DFT results

Within transition-state theory on optB88-vdW//r²SCAN+rVV10 (no better than guessing on published processes), the initial uptake of MoO2Cl2 after the inhibitor 3-hexyne (100 Pa; a full layer wherever it stays) on bare Mo(110) versus amorphous Ta2O5 with 4.7 OH per nm² (precursor at 10 Pa) (remark: r2SCAN+rVV10 missed its lab check on sticking probabilities; first steps on ideal surfaces, not a film's selectivity; one patch of a glass that a learned potential made; the slab has a lower form; this approach missed its lab check on selectivity; uptake on Mo(110) is rough; uptake on Ta2O5 may be too high) is found to have an orders of magnitude by which uptake on Mo(110) is faster than on Ta<sub>2</sub>O<sub>5</sub> at 250 °C of -5.3, an orders of magnitude by which uptake on Mo(110) is faster than on Ta<sub>2</sub>O<sub>5</sub> at 400 °C of -5.2 and an orders of magnitude by which uptake on Mo(110) is faster than on Ta<sub>2</sub>O<sub>5</sub> at 550 °C of -5.2.